Simulation summary

LDA run on cubic Li2Sr (space group Fd-3m) finished: average DOS within approximately ±0.2 eV of the Fermi level = 1.019 states/eV per atom
GGA-PBEsol run on monoclinic ordered PtGe0.25Si0.75 (space group Pm) finished: average DOS within approximately ±0.2 eV of the Fermi level = 0.232 states/eV per atom
LDA run on tetragonal TiMoN (space group I4_1md) (remark: doubtful: it includes the strain energy of another functional's geometry) finished: formation energy per atom = -1.12 eV per atom
LDA (VWN) run on monoclinic ordered Sn0.75Ge0.25O2 (space group C2/m) finished: electron effective mass m* = 0.18 m_e
r²SCAN run on trigonal ZrSn4S8Se2 (space group P3m1) finished: calculated direct gap E_g,dir = 1.330 eV
LDA run on hexagonal ReVS2Se2 (space group P-6m2) finished: average DOS within approximately ±0.2 eV of the Fermi level = 0.678 states/eV per atom
rev-vdW-DF2 run on orthorhombic Bi2FeAlO6 (space group Pmm2), under biaxial strain of +1% in the (001) plane (remark: not the ground state) finished: longest Bi–X distance (X = first-shell neighbor) = 2.335 Å, ε_⊥ (normal to the (001) plane) = -1.204 %
r²SCAN run on orthorhombic CsRbPdIBr5 (space group Imm2), applied [010]–[100] shear of +4.5% finished: average distance from each atom to its closest neighbor = 2.798 Å, shortest Br–X distance (X in the first shell) = 2.495 Å, longest Br–X distance (X = first-shell neighbor) = 2.531 Å
GGA-PBEsol run on GaAl3O6 (space group R-3), +2% biaxial strain in the (0001) plane finished: static relative permittivity = 10.9
LAK run on Hf2ZrC3 (space group P-3m1) (remark: doubtful: it includes the strain energy of another functional's geometry) finished: formation energy per atom = -1.04 eV per atom
PBE0@PBE run on monoclinic ordered Ba0.5Sr0.5P2O6 (space group P2/m) finished: calculated band gap = 7.85 eV
GGA-PBEsol run on K4CuCrS4 (space group I222), +2% biaxial strain in the (001) plane finished: calculated band gap = 0.00 eV
MACE-MPA-0 (machine-learned potential) run on tetragonal KTlI2 (space group P4/mmm) finished: single-crystal elastic constant C44 = 4.15 GPa, ν_H = 0.297, polycrystalline longitudinal sound velocity = 2.111 km s⁻¹, shear sound speed (polycrystalline) = 1.134 km s⁻¹, Debye temperature (elastic) = 110.0 K
MACE-MPA-0 (machine-learned potential) run on trigonal CdHgZnTe3 (space group P3m1) finished: atomic volume = 34.5 Å³/atom
GGA-PBEsol run on WCu (space group P4/nmm) finished: ρ_calc = 14.81 g/cm3, average distance from each atom to its closest neighbor = 2.570 Å, a = 3.177 Å, lattice constant c = 5.495 Å, minimum W–neighbor distance d_min = 2.624 Å
GGA-PBE run on tetragonal RbBiZr2O6 (space group P4/mmm) finished: formation energy per atom = -2.46 eV per atom